Computed values

Calculations on a neutral Ti-on-Al antisite defect in Ti2AlC in R-3m (relative to the pure elements, supercell of 28 atoms) with r2SCAN+D3(BJ)-ATM yield a defect formation enthalpy ΔHf of 1.09 eV.
Calculations on SrPuO4 in R-3m with PBEsol+SOC (remark: doubtful) yield an electronic density of states near the Fermi level (within about 0.2 eV) of 0.620 states/eV per atom.
Calculations on a neutral I vacancy (site 4 of 4) in Pb2AuI7 in P-1 (30-atom cell, from the pure elements) with GGA-PBEsol yield a defect formation enthalpy ΔHf of 1.31 eV.
Calculations on Pb4Sn2S2TeSe3 in Amm2 with LAK (remark: doubtful: it includes the strain energy of another functional's geometry) yield an energy of mixing ΔE_mix (reference states: Pb2SnSSe2 and Pb2SnSTe2, both in space group I4/mmm) of -5.777 meV per atom.